First-principles data

chalcopyrite CdGeP2 (I-42d) (-0.5% biaxial strain in the (001) plane) was studied in PBE0, where its lowest optical phonon at the zone centre (negative if imaginary) equals 67.26 cm⁻¹.
Au2Br3Cl (Pm) (at 8 GPa) was studied in r2SCAN+D3(BJ), where its lowest optical phonon at the zone centre (negative if imaginary) equals 51.65 cm⁻¹.